Computed values

crystal & space group & case & method & remark & formation energy E$_{f}$ [eV] \\
\hline
tetragonal ScTaGe$_{2}$Te$_{2}$ & P4mm, No. 99 & neutral antisite Te on the Ge sublattice, vs. pure elements, 24 atoms/cell & PBEsol & - & 0.8 \\
trigonal GaGe$_{2}$SbTe$_{5}$ & P3m1, No. 156 & neutral Te vacancy (next to 6 Ge), vs. pure elements, 36 atoms/cell & PET-MAD-S 1.6 (machine-learned potential) & doubtful: it includes the strain energy of another functional's geometry & 1.3 \\
ScGe2SbTe5 & P3m1 & neutral Sc-on-Sb antisite, 36-atom cell, from the pure elements & rev-vdW-DF2 & - & -2.5 \\
β-ZrSi & Cmcm & neutral Zr vacancy, 24-atom cell, Si-rich & PET-OMat-S (machine-learned potential) & - & 1.8 \\
tetragonal Hg$_{2}$TeSe & P-4m2, No. 115 & neutral antisite Hg on the Se sublattice, vs. pure elements, 32 atoms/cell & r2SCAN & - & 1.9 \\
ZrNb3C2N2 & P3m1 & neutral H interstitial, 32-atom cell, from the pure elements & PET-MAD-S 1.6 (machine-learned potential) & - & 0.9 \\
trigonal HfSn$_{3}$S$_{7}$Se & P3m1, No. 156 & neutral antisite Se on the S sublattice (site 4 of 7), vs. pure elements, 36 atoms/cell & PBE+D3(BJ) & - & 0.3 \\
monoclinic ZrO$_{2}$ & - & neutral O self-interstitial, supercell of 24 atoms, under zirconium-rich conditions & r2SCAN & doubtful: it includes the strain energy of another functional's geometry & 7.2 \\
rock-salt ScAs & Fm-3m & neutral Li interstitial, 32-atom cell, Sc-rich & LAK & doubtful: it includes the strain energy of another functional's geometry & 0.7 \\
orthorhombic SnPtS$_{4}$ & Imma, No. 74 & neutral O at an interstitial site, vs. pure elements, 24 atoms/cell & SCAN & doubtful: it includes the strain energy of another functional's geometry & -0.9 \\
orthorhombic In$_{6}$P$_{5}$As & C222, No. 21 & neutral In vacancy (next to 4 P), vs. pure elements, 24 atoms/cell & r2SCAN & - & 4.7 \\
trigonal Sn$_{2}$GeSe$_{6}$ & P-31m, No. 162 & neutral Se vacancy, vs. pure elements, 27 atoms/cell & r²SCAN+D3(BJ) & doubtful & 1.3 \\
rhombohedral Hf$_{2}$CS & R-3m, No. 166 & neutral S vacancy, vs. pure elements, 28 atoms/cell & PBE & - & 3.3 \\
tetragonal Cd$_{2}$ZnSSe$_{2}$ & I-4m2, No. 119 & neutral Se vacancy, vs. pure elements, 30 atoms/cell & r2SCAN & - & 2.9 \\
A15 Ti3Ir & Pm-3n & neutral Ti-on-Ir antisite, 32-atom cell, Ti-rich & PBE & - & 0.7 \\
NiAs-type AlAs & - & neutral Al self-interstitial, supercell of 72 atoms, under arsenic-rich conditions & PBEsol & doubtful & 1.4 \\
trirutile MgSb$_{2}$O$_{6}$ & - & neutral antisite Sb on the Mg sublattice, vs. pure elements, 36 atoms/cell & PBE & - & 6.1 \\
NbVN2 & Pmm2 & neutral Nb-on-V antisite, 32-atom cell, from the pure elements & PBEsol & - & 0.0 \\
tetragonal PbZnO$_{2}$ & P4/nmm, No. 129 & neutral O vacancy (next to 4 Pb), vs. pure elements, 32 atoms/cell & PBEsol & - & 3.5 \\
NbW2MoS8 & P3m1 & neutral Nb-on-W antisite (site 1 of 2), 36-atom cell, from the pure elements & PET-OMAD-S (machine-learned potential) & doubtful: it includes the strain energy of another functional's geometry & -0.9 \\
tetragonal LaAuAl$_{3}$ & I4mm, No. 107 & neutral N at an interstitial site, vs. pure elements, 25 atoms/cell & PBEsol & - & -0.9 \\
trigonal La$_{5}$YO$_{9}$ & P3m1, No. 156 & neutral La vacancy (site 2 of 5), vs. pure elements, 45 atoms/cell & PBE & - & 12.1 \\
tetragonal Ti$_{2}$Mo$_{2}$CN & I-4m2, No. 119 & neutral Mo self-interstitial, vs. pure elements, 30 atoms/cell & r2SCAN & doubtful: it includes the strain energy of another functional's geometry & 3.3 \\
hexagonal CaMg$_{2}$ & P6$_{3}$/mmc, No. 194 & neutral Mg vacancy (12-fold site), supercell of 36 atoms, under magnesium-rich conditions & PET-OMat-S (machine-learned potential) & - & 0.8 \\